First-principles data

Formula, Case, Theory, Remark, Result
one N atom replacing one O atom in amorphous In-Ga oxide (In:Ga atomic ratio 1:5), averaged across sites, HSE06 (relaxed in HSE06), "a learned potential made the glass; not checked against measurements, and a related check on crystals missed; the sites that gave a value needn't be typical", "incorporation energy of ½N2 into the O vacancy (initial charge +2, final charge -1, Fermi energy at the CBM, negative if exothermic) -1.45 eV"
one Cl atom replacing one O atom in amorphous In-Ga oxide (In:Ga atomic ratio 1:1), "O site with d(O–Ga) = 1.83 Å and d(O–In) = 2.09, 2.10 Å in the defect-free cell", HSE, a learned potential made the glass; not checked against measurements; one site in one model; includes a lasting rearrangement of the glass, "incorporation energy of ½Cl2 into the O vacancy (initial charge 0, final charge +1, Fermi energy at the CBM, negative if exothermic) -2.45 eV; incorporation energy of ½Cl2 into the O vacancy (initial charge +2, final charge +1, Fermi energy at the CBM, negative if exothermic) -1.83 eV"
one F atom replacing one O atom in amorphous Ga-Zn oxide (Ga:Zn atomic ratio 1:5), "at an O site with original Zn–O bond lengths of 1.82, 2.05, 2.12 and 2.18 Å", DD-PBE0, a learned potential made the glass; not checked against measurements; one site in one model, "incorporation energy of ½F2 into the O vacancy (initial charge 0, final charge +1, Fermi energy at the CBM, negative if exothermic) -3.89 eV"
Cl occupying the oxygen site in a-InGaZnO4 cooled from the melt at 270 K/ps, "O site, d(O–Zn) = 1.87, 1.98 Å and d(O–In) = 2.08, 2.22 Å in the pristine structure", HISS, a learned potential made the glass; not checked against measurements; one site in one model; includes a lasting rearrangement of the glass, "incorporation energy of ½Cl2 into the O vacancy (initial charge 0, final charge +1, Fermi energy at the CBM, negative if exothermic) -2.68 eV; incorporation energy of ½Cl2 into the O vacancy (initial charge +2, final charge +1, Fermi energy at the CBM, negative if exothermic) -4.16 eV"
Cl on O's site in amorphous In-Ga-Zn oxide (In:Ga:Zn = 1:4:1), "at an O site originally bonded to Ga at 1.85 Å, Ga at 1.90 Å, Ga at 2.13 Å, Zn at 2.20 Å", HSE06 (relaxed in HSE06), a learned potential made the glass; not checked against measurements; one site in one model, "incorporation energy of ½Cl2 into the O vacancy (initial charge 0, final charge +1, Fermi energy at the CBM, negative if exothermic) -0.79 eV; incorporation energy of ½Cl2 into the O vacancy (initial charge +2, final charge +1, Fermi energy at the CBM, negative if exothermic) -1.01 eV"